Simulation summary

AM05 gives Al1 In2 O6 Sc1 [#187] an electron effective mass of 0.27 electron masses.

optB88-vdW gives InAl3As4 [R3m] a hole mass (harmonic mean over directions) of 0.182 m_e.

GGA-PBE gives LaAlGe [P-6m2] (on the lattice of LaGaGe) a mean distance to the nearest neighbour of 2.785 Å and a mean distance from the Al site to its 3 nearest neighbours of 2.518 Å.

GGA-PBEsol predicts that O6 Sr2 Ti1 Zr1 [#123] has a formation energy of -3.3 eV per atom.

PBE+D3(BJ) predicts that Hf1 I2 P2 Sn1 [#6] has a lattice constant a of 6.090 Å, a lattice constant b of 3.874 Å, a lattice constant c of 7.025 Å, a density of 6.143 g/cm³, a mean distance to the nearest neighbour of 2.682 Å and a β of the conventional cell of 91.35 °.

DFT-LDA predicts that Ge4 Ni1 Pt2 Zr1 [#6] has a theoretical band gap of 0.0 eV.

r²SCAN predicts that ordered Ta0.25Nb0.75N [#42] has a volume of 11 Å³ per atom.

rev-vdW-DF2 predicts that N6 W5 [#193] has a density of states within about 0.4 eV of the Fermi level of 0.150 states/eV per atom.

GGA-PBEsol gives MgSnO3 [R32] an electron effective mass of 0.26 electron masses.

DFT-LDA gives cubic Cu2Te (P = 6 GPa) (remark: doubtful) a density of states within about 0.2 eV of the Fermi level of 0.055 states/eV per atom.

SCAN gives Ag2 Au1 Sn1 [#25] ((010) in-plane biaxial strain of +0.8%) a density of states within about 0.2 eV of the Fermi level of 0.279 states/eV per atom.

r²SCAN gives wolframite-type ScTaO4 a volume of 12 Å³ per atom.